Computed values

ordered Ga0.4Al0.6P0.4As0.6 (Imm2)
functional: GGA-PBE
V/N: 22.5 Å^3/atom

HfPtS2Se2 (Pm)
functional: optB88-vdW
remark: without LO-TO splitting
maximum zone-center phonon frequency (no LO-TO splitting): 321 cm⁻¹

ordered Rb0.5Na0.5O3 (I222)
functional: GGA-PBE
ΔH_mix relative to NaO3 (I4/mcm) and RbO3 (I4/mcm): 2.971 meV/atom

HfGe2SiO8 (Pmmm)
functional: MACE-MPA-0 (machine-learned potential)
V/N: 10.1 Å^3/atom